Calculated properties

Q: What does RPA@r²SCAN give for tetragonal MgLaInSiO6 (space group I-4) (remark: doubtful: the cell and its end members may not have kept one structure)?
A: The enthalpy of mixing ΔH_mix from the I4/m end members MgLa2SiO6 and MgIn2SiO6 is 11.56 meV/atom.